Simulation summary

Task: estimate the DFT-r2SCAN result for In$_{3}$Ga$_{3}$N$_{5}$As (P3m1, #156).
Answer: calculated gap between filled and empty levels 0.000 eV

Q: What does DFT (LDA) give for the (100) surface of Ni3Al2 (Fdd2) (4.2 Å film) (remark: doubtful: it includes the strain energy of another functional's geometry)?
A: The surface energy is 2.32 J/m².

Q: What does DFT-PBEsol give for a neutral Cu-on-Ga antisite in HfCuGaAl (Pmmm) (32-atom cell, from the pure elements)?
A: The formation energy is 0.88 eV.

Task: estimate the DFT (LDA) result for Si substituting for Ga in a sheet of Mn2Ga2Se5 (25% Si) (remark: not the ground state; doubtful).
Answer: work function 4.02 eV

Q: What does DFT-HSE06 give for the Sc$_{3}$NO$_{3}$ (010) surface (P2$_{1}$/m, #11) (4.7 Å film)?
A: The calculated band gap is 3.33 eV.

Task: estimate the OFR2 result for the (101) facet of zirconium titanium oxide Zr$_{2}$TiO$_{6}$ (P4$_{2}$/mnm, #136) (8.5 Å film).
Answer: ionization energy 7.54 eV

Task: estimate the DFT-HSE06 result for a neutral Zn vacancy in Hg2Zn2OF6 (Fd-3m) (44-atom cell).
Answer: calculated widest gap near the Fermi level 1.598 eV, calculated gap between filled and empty levels 0.000 eV, net spin moment of the cell 2 μB and largest spin moment on one atom 0.399 μB

Q: What does DFT-PBEsol give for the $\mathrm{O_{N}}$ defect (site 1 of 4) in ordered Zr$_{0.375}$Ti$_{0.625}$N (R-3m, #166) (12.5% O)?
A: The density of states within about 0.4 eV of the Fermi level is 0.402 states/eV per atom.

Q: What does MS-B86bl give for the rubidium potassium silver antimonide Rb$_{3}$K$_{2}$AgSb$_{2}$ (R-3m, #166) (remark: doubtful: it includes the strain energy of another functional's geometry)?
A: The formation energy is -0.38 eV per atom.

Task: estimate the DFT-r2SCAN result for NbO-type tungsten mononitride.
Answer: formation energy -0.48 eV per atom
In experiments on WN (phase not stated), the formation enthalpy is -24 kJ/mol, or -0.124 eV/atom.

Task: estimate the r²SCAN-L result for Cu substituting for Au in Be12Au (I4/mmm) (1 in 4) (remark: doubtful: it includes the strain energy of another functional's geometry).
Answer: substitution energy 0.04 eV

Task: estimate the r²SCAN+D3(BJ)-ATM result for a neutral Y vacancy in YCuSi (P63/mmc) (24-atom cell, from the pure elements).
Answer: formation energy 4.87 eV

Task: estimate the AM05 result for the (100) surface of K2NaTiOF5 (I4mm) (11.7 Å film) (remark: doubtful: it includes the strain energy of another functional's geometry).
Answer: surface energy 0.40 J/m²

Q: What does PET-OMat-S (machine-learned potential) give for Au2AgAl (P4/mmm)?
A: The lowest optical phonon at the zone centre (negative if imaginary) is 55.54 cm⁻¹.

Task: estimate the DFT-PBEsol result for the $\mathrm{Fe_{Ni}}$ defect in strontium nickel copper antimonide Sr$_{2}$NiCuSb$_{2}$ (P-6m2, #187) (1 in 4) (remark: doubtful).
Answer: density of states within about 0.4 eV of the Fermi level 0.455 states/eV per atom

Task: estimate the DFT-HSE06 result for the $\mathrm{O_{N}}$ defect (next to 1 Al and 3 Ga) in ordered Ga$_{0.75}$Al$_{0.25}$N (Pmm2, #25) (1 in 16) (remark: doubtful: it includes the strain energy of another functional's geometry).
Answer: substitution energy -0.30 eV

Q: What does HISS give for the (10-10) facet of lead tin sulfide PbSnS$_{2}$ (P-3m1, #164) (11.9 Å film) (remark: doubtful: the cells may differ in a second way, such as a distortion that only some of them made, so their differences needn't come from the stated change)?
A: The ionization energy is 5.34 eV.

Q: What does DFT-r2SCAN give for GeTe$_{3}$ (P4/mmm, #123)?
A: The volume is 29.9 Å³ per atom.

Q: What does mBJ give for the $\mathrm{V_{Sc}}^{×}$ defect in sodium lithium scandium chloride Na$_{2}$LiScCl$_{6}$ (R3, #146) (40-atom cell)?
A: The calculated gap between filled and empty levels is 2.623 eV.

Task: estimate the DFT-PBEsol result for Ag substituting for Rh (site 2 of 3) in Sr2MgRh4As3 (C222) (1 in 12).
Answer: density of states within about 0.4 eV of the Fermi level 0.573 states/eV per atom

Task: estimate the DFT-r2SCAN result for a neutral Au-on-V antisite in V2Pt9Au (P4/mmm) (24-atom cell, from the pure elements) (remark: doubtful: it includes the strain energy of another functional's geometry).
Answer: formation energy 2.89 eV

Q: What does DFT-HSE06 give for the (110) surface of Zr2N2O (C2/m) (11.7 Å film)?
A: The calculated smallest direct gap is 2.791 eV.

Q: What does DFT-PBEsol give for the barium silver copper antimonide BaAgCuSb$_{2}$ (P4/nmm, #129)?
A: The density of states within about 0.4 eV of the Fermi level is 0.322 states/eV per atom.

Q: What does DFT-PBEsol give for the ordered Zr$_{0.5}$Ti$_{0.5}$Fe (110) surface (P4/mmm, #123) (4.3 Å film)?
A: The density of states within about 0.2 eV of the Fermi level is 1.339 states/eV per atom, the spin polarisation near the Fermi level is -45.20 % and the largest spin moment on one atom is 1.355 μB.